zinc-blende Ge0.5Si0.5 (F-43m, #216), Si-site Pd, ordered model, neutral
functional: r2SCAN
remark: rough, as its electronic state depends on the k-points
Pd displacement from the ideal lattice site: 0.14 Å

3C-SiC (F-43m), Pd on Si's site, charge +2
functional: r2SCAN
Pd displacement from the ideal lattice site: 0.00 Å